compound; symmetry; case; method; remark; result
non-crystalline SrTiO₃; -; reaction Sr-O + NH3 → Sr-NH2 + H-O of one molecule with one Sr-O bond, at one 2.5 Å bond picked as typical, with the attacked Sr bonded to 8 O, and the leaving O to 1 Ti and 4 Sr at angles of 87°, 95°, 104° and 105° to the bond; r²SCAN on r²SCAN+rVV10 geometries; "the same calculation in r2SCAN+rVV10 missed its lab check on reaction energies; a learned potential made the glass; other bonds change too; the search is unsure in glasses with a metal; the attacked bond doesn't fully break"; energy change on reaction, starting from the free gas and the gas-free glass (negative when favoured) 1.33 eV
Zn₃MgSe₄; P4̄3m; As substitutional on Zn, ordered phase of the alloy; DD-RSH-CAM; -; "ZPL position for hole capture by a center of charge 0 2.14 eV; relaxation energy E_rel (hole capture, initial charge 0) 1.02 eV; average phonon energy ⟨ħω⟩ for hole trapping at a defect of charge 0 16 meV; HR factor S, lower limit (h⁺ capture, charge state 0) 62.7; classical activation energy for non-radiative capture of a hole by the defect with charge 0 0.31 eV; PL peak position for radiative hole capture by the 0 charge state 1.13 eV"
hydroxylated α-Al2O3(0001), with 5.1 terminal OH and 5.1 bridging OH per nm²; -; reaction O-H* + GaMe3 → O-GaMe2* + CH4 (first ligand exchange), 1.37 nm² cell; RPBE//r²SCAN+rVV10; r2SCAN+rVV10 missed its lab check on barriers; "ΔE‡ relative to the adsorbed reactants 0.83 eV; TS energy relative to isolated reactants 1.04 eV; reverse activation energy relative to the adsorbed products 2.13 eV"
p(2×2) asymmetric-dimer phase of clean Si₀.₅Ge₀.₅(100); -; "Ga atom (in C4H10Ga; bonded to 2 C, and to Ge of the surface) of reacted GaEt3 (split into C4H10Ga (on Ge) and C2H5 (on Si)), at a coverage of 0.82/nm²"; r²SCAN+rVV10; "one random arrangement of the alloy; other products may be lower"; "gallium–carbon bond length 1.97 Å; bond length between adsorbate Ga and surface Ge 2.42 Å; vertical position with respect to the top non-H surface atom prior to adsorption 1.5 Å"
c-BN; -; C substitutional on N, spin magnetic moments of 1 and 0 μB in charge states 0 and -1, respectively; r2SCAN; this method missed its lab check; "(0/-) thermodynamic transition level above the valence band edge 0.59 eV; (0/-) thermodynamic transition level below the conduction band edge 4.41 eV"
RuCl2(CO)3 adsorbed on Ru(0001) precovered with 13.2 Al per nm²; -; 1.59 nm² cell; rev-vdW-DF2; "an adsorbed state may be short-lived; it may split as it lands; the search may have missed a lower arrangement of the layer"; d_max(Ru-Cl) within the adsorbate 2.69 Å
(111) face of bare aluminum; -; ordered monolayer of the carboxylic acid C5H10O2 (R-COOH → RCOO* + ½ H2, R = butyl), packing density 4.15 molecules/nm², 2 per supercell; r²SCAN+rVV10 on rev-vdW-DF2 geometries; "not checked against measurements; a thicker slab binds a little more weakly"; average reaction energy per adsorbate (uncoated surface and gas as reference, negative = favourable) -2.02 eV
In-Ga-Zn oxide (amorphous, 1:4:1 metal atomic ratio); -; O atom (bonded to 3 Ga at 1.84 to 1.98 Å), quenched sample no. 6, free of defects; r²SCAN with semicore states; "such values missed their lab check; a learned potential made the glass; the sign means little, as η is near 1"; nuclear quadrupole coupling constant C_Q of ¹⁷O -3.83 MHz
polar orthorhombic (Pca21) Hf0.5Zr0.5O2 with Li on 6.25% of the cation sites and compensating vacancies on 4.69% of the O sites; -; stress-free, one quasi-random Hf15Zr15Li2O61 cell, lowest unconstrained path found for polarization reversal in 32 formula units; r2SCAN; "not checked against measurements; the polar phase is strongly distorted"; polarisation switching barrier 11.4 meV per formula unit
alpha-GaN; -; Cr substitutional on Ga, charge -1, spin 2, about C3v symmetry, nucleus: Cr with 4 N at 2.02 to 2.10 Å, part of the defect and with the most spin; HSE06; not checked against measurements; "nuclear quadrupole coupling e²qQ/h of ⁵³Cr -47.1 MHz; EFG asymmetry parameter η 0.00"
VSi2; P6222; randomly placed Si vacancies, 5.8 per 100 lattice sites, or 9% of the Si sites, begun with parallel moments, atoms at rest, averaged over directions, two spin channels in parallel; PBEsol + Kubo-Greenwood; "spin mixing could raise it; the host has few or slow carriers, so it may be off severalfold"; "residual (zero-temperature) resistivity 164 μΩ·cm; specific residual resistivity of the defects ρ0/c 28 μΩ cm per % of sites"
the reaction Al(N(CH3)2)(Me-amd)* → Al(N(CH3)2)* + Me-amd* on Al/Ru-terminated RuAl(110); -; Me-amd: N,N'-dimethylacetamidinate; harmonic transition-state theory on rev-vdW-DF2; this method missed its lab check on barriers; "200 °C forward rate constant, log10(k/s⁻¹) 6.1; 300 °C forward rate constant, log10(k/s⁻¹) 7.2; 400 °C forward rate constant, log10(k/s⁻¹) 8.0; log10 of the backward rate constant in site⁻¹ s⁻¹ at 300 °C and unit coverages 9.8"